At the PBEsol+DMFT level, substitutional Sn on the Ru site (Sn_Ru) in Ba2LaRuO6 in R-3, #148 (1 in every 4 substituted) (remark: not the ground state) shows a largest lasting moment of a d shell in the paramagnet of 2.123 μB and a largest instantaneous moment of a d shell of 2.517 μB.